Formula, Symmetry, Case, Theory, Result
Ge4SnSiN8, R3m, -, LDA, energy of mixing from Ge2SiN4 and Ge2SnN4 in the R3m structure 61.93 meV/atom
(001) Rh surface, -, 15.2 Å film, PBEsol, mean distance to the nearest neighbour 2.652 Å; distance between the film's outermost nuclei 13.14 Å; shortest distance between two atoms 2.626 Å